Calculated properties

| Formula | Space group | Method | Atomic volume [Å³/atom] |
|---|---|---|---|
| NiCu$_3$ | Pm-3m, No. 221 | EAM (force field) | 11.6 |
| AgCd$_2$GaSe$_4$ | Cm, No. 8 | GGA-PBEsol | 26.2 |